DFT results

Compound  Space group  Method  Remark  Enthalpy of mixing ΔH_mix from the Pmn21 end members Na₃AsS₄ and Na₃PS₄ [meV per atom]
Na₆AsPS₈  Pm, #6  HSE06  doubtful: it includes the strain energy of another functional's geometry  0.382